Crystal  Space group  System  Theory  Remark  m_e* [m_e]
hexagonal Na3Ba3Sb2Bi  P-62m  +3.6% shear strain between [11-20] and [0001]  BLYP  -  0.11
monoclinic GeSi13  Cm  at 1 GPa  PBEsol  doubtful  0.26